AgScGe [P6̄2m, hexagonal] by r²SCAN → density 6.79 g/cm³, energy above competing phases -5 meV/atom, cohesive energy 4.19 eV/atom, states at Fermi level 0.15 per eV per atom
FeCo4Ga [C2/m] by r²SCAN → density 8.71 g/cm³, energy above competing phases 55 meV/atom, cohesive energy 4.52 eV/atom, states at Fermi level 0.68 per eV per atom
Sc₈As₃Se₄ [C2/m, monoclinic] by r²SCAN → density 4.71 g/cm³, energy above competing phases 48 meV/atom, cohesive energy 5.00 eV/atom, states at Fermi level 0.46 per eV per atom
W₇VS₁₆ [P6̄m2, hexagonal] by HSE06+D3 → density 7.73 g/cm³, energy above competing phases 27 meV/atom